DFT results

Formula & Space group & Functional & Density [g/cm³] & Average nearest-neighbor distance [Å] & Lattice constant a [Å] & Average Pb-site bond length (12 nearest neighbors) [Å] \\
\hline
cobalt lead carbide Co$_3$PbC & Pm$\bar{3}$m, No. 221 & GGA-PBE & 11.08 & 2.112 & 3.901 & 2.758 \\